Calculated properties

At the r2SCAN level, gamma-Ca2SiO4 in Pnma ((001)-plane biaxial strain: -4.5%, cell clamped out of plane) shows an average electron effective mass of 0.62 m_0.
According to PBE, SiGeO4 in P21/c (under biaxial strain of +0.75% in the (001) plane) has an average electron effective mass of 0.33 m_0.